Simulation summary

According to DFT-PBEsol, TaMo₅Mn₂Ru₄ (#107) has an energy of formation of 0.08 eV per atom.